formula, space group, system, functional, remark, ΔE_sub [eV]
CuGaW2O8, #15, "substitutional zinc impurity at the gallium site (Zn_Ga), 1 in every 4 substituted", PBEsol, -, 0.81
Ge3Si7C2, Cm, "N substituting for C (next to 2 Ge and 2 Si), 1 in 6", PBEsol, -, -0.73
In4GaAl2N7, #8, "substitutional tin impurity at the indium site (Sn_In) (site 1 of 4), 1 in every 8 substituted", LDA, doubtful: it includes the strain energy of another functional's geometry, 0.75
Ba2HfTe4, #11, "substitutional scandium impurity at the hafnium site (Sc_Hf), 1 in every 4 substituted", MACE-MPA-0 (machine-learned potential), -, -0.71